Computed values

Crystal; Theory; Remark; Schottky barrier to the conduction band [eV]; Schottky barrier to the valence band [eV]
ML InSe/TiSe2; r2SCAN+rVV10 with HSE06 band edges; this method failed a lab check: a barrier's change between two contacts, against spectra; 1.317; 1.095